We ran r2SCAN molecular dynamics on the recoil ejection of Cu from the surface of pristine Cu$_2$O(111) (kick along the outward normal to the Cu atom, which has 1 Cu-O bond to the surface and lies 1.23 Å below the highest atom, 1.24 nm² cell at 0 K, one trajectory after a recoil of 4.418 eV) (remark: may be off, as the trajectory didn't conserve energy well) and found that its Cu kinetic energy perpendicular to the surface at 138.57 fs is 0.73 eV, its Cu kinetic energy perpendicular to the surface at 174.57 fs is 0.50 eV and its Cu kinetic energy perpendicular to the surface at 219.57 fs is 0.39 eV. We ran r2SCAN molecular dynamics on the recoil ejection of Cu from the surface of initially bare Cu(111), then modified (added O: 1.5 per nm²) (kick along the outward normal to the Cu atom, which has 9 Cu-Cu and 1 Cu-O bonds to the surface and lies 1.09 Å below the highest atom, 0.66 nm² cell at 0 K, one trajectory after a recoil of 6.243 eV) and found that its Cu kinetic energy perpendicular to the surface at 114.45 fs is 0.88 eV and its Cu kinetic energy perpendicular to the surface at 156.45 fs is 0.29 eV.